Simulation summary

## monoclinic Y5Ru2O12 in C2/m, monoclinic, Rh_{Ru} center, 1 in 4
DFT (r2SCAN) results
substitution energy: 1.26 eV

## monoclinic CrRu2 in C2/m, monoclinic
HSEsol results
density of states within about 0.2 eV of the Fermi level: 0.655 states/eV per atom

## rhombohedral MgCN2 in R-3m, rhombohedral
hybrid DFT (HSE06) results
calculated widest gap near the Fermi level: 5.152 eV
calculated gap between filled and empty levels: 5.152 eV

## hexagonal Ti3Co2Al3(10-10) slab in P-62m, hexagonal, 5.8 Å film
DFT (r2SCAN) results
calculated band gap: 0.00 eV

## tetragonal Ta2Co3Al3 in P-4m2, tetragonal
DFT (PBEsol) results
volume: 13.4 Å³ per atom

## In2GaP2Sb in Cm, Zn substituting for In (next to 3 P and 1 Sb), 1 in 12
DFT (PBEsol) results
calculated gap between filled and empty levels: 0.000 eV

## cubic CaYPt2 in Fm-3m, cubic
hybrid DFT (HSE06) results
calculated band gap: 0.00 eV

## L12 TiPt3 in Pm-3m
r2SCAN+rVV10 results
density of states within about 0.4 eV of the Fermi level: 0.667 states/eV per atom

## hexagonal BaCeN2(11-20) slab in P6_3/mmc, hexagonal, 5.5 Å film
DFT (r2SCAN) results
ionization potential: 1.81 eV

## anatase TiO2 in I4_1/amd, tetragonal, Lu_{Ti} center, 1 in 10
DFT (r2SCAN) results
net spin moment of the cell: 1 μB
largest spin moment on one atom: 0.158 μB

## tetragonal CuZn2AlTe4 in I-42m, tetragonal, Sn_{Al} center, 1 in 5
SOGGA results
remark: doubtful: the k-mesh, or the interpolation on it, may be too coarse
net spin moment of the cell: 0.245 μB
largest spin moment on one atom: 0.035 μB

## orthorhombic Zr2ZnIn(110) slab in Pmmm, orthorhombic, 7.4 Å film
DFT (PBEsol) results
work function: 4.16 eV